According to r2SCAN, Ru2CaSrGe2 (P4mm) has a ΔEf of -0.6 eV/atom.
According to r2SCAN, Ga2Pt2ZrCa (P-3m1) has a ΔEf of -1.0 eV/atom.
At the r2SCAN level, IrAgBr2F4 (P-1) shows a ΔEf of -1.2 eV/atom.
According to r2SCAN, MnTiSe3 (C2/m) has a ΔEf of -1.1 eV/atom.
According to r2SCAN, GaV4N2S (P-6m2) has a ΔEf of -1.0 eV/atom.
According to r2SCAN+rVV10, C18H14N4OS (P21) has a ΔEf of 0.0 eV/atom.
According to r2SCAN, Rh3Ir (P4/mmm) has a ΔEf of 0.0 eV/atom.
According to r2SCAN+U, LaMo(PO4)2 (P-3m1) has a ΔEf of -2.8 eV/atom.
At the r2SCAN level, PtRuY4 (C2/c) shows a ΔEf of -0.6 eV/atom.
At the r2SCAN level, Al3Cu2Pd (P4/mmm) shows a ΔEf of -0.4 eV/atom.
At the r2SCAN level, Hf4AlC3 (P63/mmc) shows a ΔEf of -0.9 eV/atom.
At the r2SCAN level, CuCa2Li7N4 (Imm2) shows a ΔEf of -0.6 eV/atom.
At the r2SCAN+rVV10 level, Y4N2Te3 (Pnna) shows a ΔEf of -1.8 eV/atom.
At the r2SCAN level, ZnMnCaP (P4/nmm) shows a ΔEf of -0.6 eV/atom.
At the r2SCAN level, ZnFeMg (Imma) shows a ΔEf of 0.0 eV/atom.
At the r2SCAN level, SnTiCs2O4 (Pmmn) shows a ΔEf of -2.3 eV/atom.